Simulation summary

| formula | system | theory | Wiberg bond order from Ce to the ligand's carboxyl O | Wiberg bond order from Ce to the ligand's amine N | Wiberg bond order from Ce to water |
|---|---|---|---|---|---|
| neutral complex [Ce(C10H12N2O8)(H2O)2] in water | distorted dodecahedral, singlet, ligand bound by 2 amine N and 4 carboxyl O; ligand, in any protonation state: ethylenediaminetetraacetate | ωB97M-V/SMD//B3LYP-D4 with no outer waters | 0.70 | 0.35 | 0.35 |